formula	symmetry	theory	remark	enthalpy of mixing ΔH_mix from the Pmmm end members BaSrMgZnN and BaSrMgHgN [meV/atom]
Ba3 Hg1 Mg3 N3 Sr3 Zn2	Pmmm, No. 47	DFT (LDA)	doubtful: it includes the strain energy of another functional's geometry	-1.897